With r2SCAN, we obtain for Ta4N5 (I4/m) a density of states within about 0.4 eV of the Fermi level of 0.184 states/eV per atom.

With HSE06, we obtain for Se substituting for C in NbCrGaC (P63mc) (1 in 8) a density of states within about 0.4 eV of the Fermi level of 0.409 states/eV per atom.

With PBEsol, we obtain for Pd3Cu3Sn2 (Pmmm) a density of states within about 0.4 eV of the Fermi level of 0.415 states/eV per atom.

With r2SCAN, we obtain for HfTiVTa2C5 (Pm) a density of states within about 0.4 eV of the Fermi level of 0.311 states/eV per atom and an energy of mixing from Ti2VTa2C5 and Hf2VTa2C5 in the R3m structure of 11.40 meV/atom.

With optPBE-vdW, we obtain for Ti9MnGe7 (P-31m) (well-separated dopants) a density of states within about 0.4 eV of the Fermi level of 0.723 states/eV per atom, a spin polarisation near the Fermi level of 1.98 %, a net spin moment of the cell of 3.527 μB and a largest spin moment on one atom of 2.039 μB.

With PBEsol, we obtain for Hf3Co2Ga4 (P3) a density of states within about 0.4 eV of the Fermi level of 0.508 states/eV per atom.

With HSE06, we obtain for VMoPtNi (Pmmm) a density of states within about 0.4 eV of the Fermi level of 0.610 states/eV per atom.

With PBEsol, we obtain for La3Ir2 (R-3) a density of states within about 0.4 eV of the Fermi level of 0.796 states/eV per atom.

With PBEsol, we obtain for LaNi2Ag3 (P6/mmm) a density of states within about 0.4 eV of the Fermi level of 0.506 states/eV per atom.

Calculations on Ta4VMo (I4/mmm) with HISS yield a density of states within about 0.4 eV of the Fermi level of 0.902 states/eV per atom and an energy of mixing from Ta2Mo and Ta2V in the P4/mmm structure of 4.100 meV/atom.

With N12, we obtain for a neutral Bi-on-Te antisite (site 4 of 5) in La4BiTe7 (P-4m2) (24-atom cell) (remark: doubtful) a density of states within about 0.4 eV of the Fermi level of 0.349 states/eV per atom.

With HISS, we obtain for neutral Ga_{Rh} in LaRhGa3 (I4mm) (25 atoms per supercell) a density of states within about 0.4 eV of the Fermi level of 0.377 states/eV per atom.